Calculations on nickel diffusion via vacancies in TiN (space group Fm$\bar{3}$m) (substitutional on the Ti site, paired with V_Ti) with optB86b-vdW on r2SCAN geometries (remark: not checked against measurements; activation energies built on it missed their lab check) yield a highest saddle-point energy for solute jumps, relative to the most stable solute–vacancy pair of 0.12 eV.